First-principles data

We ran Boltzmann equation in PET-MAD, on a structure that the potential relaxed and DFT didn't on BaZnI₄ (P2₁/c, #14) (temperature: 300) and found that its mean lattice thermal conductivity at 300 K by the Boltzmann equation in a learned potential is 0.22 W/(m K), its lattice thermal conductivity in its best direction at 300 K by the Boltzmann equation in a learned potential is 0.28 W/(m K), its lattice thermal conductivity in its worst direction at 300 K by the Boltzmann equation in a learned potential is 0.17 W/(m K), its ratio of the best direction's lattice thermal conductivity to the worst's at 300 K by the Boltzmann equation in a learned potential is 1.62, its mean lattice thermal conductivity with one isotope of each element at 300 K by the Boltzmann equation in a learned potential is 0.23 W/(m K) and its mean width of the phonons, as a share of their frequency, at 300 K by the Boltzmann equation in a learned potential is 7.71 %.

When HgSnS (P2₁/m, #11) is calculated with Boltzmann transport with scattering in proportion to the density of states (r2SCAN's bands fitted to HSE06's, with spin-orbit coupling), the Seebeck coefficient without doping at 600 K, with scattering in proportion to the density of states is 39 μV/K, the Seebeck coefficient with 10²⁰ electrons per cm³ at 600 K, with scattering in proportion to the density of states is -7 μV/K and the Seebeck coefficient with 10²⁰ holes per cm³ at 600 K, with scattering in proportion to the density of states is 65 μV/K.

We ran r²SCAN on Ta₃SbS₆ (P6̄2m, #189) and found that its volume is 20.4 Å³/atom.

We ran r2SCAN+rVV10 on Li₃AgPb₂Te₄ (P3m1, #156) and found that its net magnetic moment is 0.00 μB/atom.

We ran r2SCAN+rVV10 on CdP₂ (I4₁22, #98) and found that its density is 4.39 g/cm³, its energy above competing phases is 10 meV/atom and its cohesive energy is 2.98 eV/atom. Experiment gives CdP2 (α, Pna21) a density of 4.19 g/cm³ (single crystal, directly measured density).

We ran HSE on Ga4SiSe4 (I-4) and found that its volume is 24.6 Å³/atom.

When Sr₄Al₂Ir₂SbAsO₆ (P4mm, #99) is calculated with GGA-PBEsol, the calculated band gap is 0.00 eV.

We ran r²SCAN on Mg₂SeS (R3̄m, #166) and found that its density is 3.48 g/cm³, its energy above competing phases is 19 meV/atom and its cohesive energy is 3.78 eV/atom.